We ran r2SCAN on K2PO3F [Pnma, No. 62] and found that its specific heat at constant volume at 298 K is 0.749 kJ/(kg K).